DFT results

We ran r2SCAN+D3(BJ) on Mg8YZn4 in C2/m and found that its density of states within about 0.4 eV of the Fermi level is 0.309 states/eV per atom.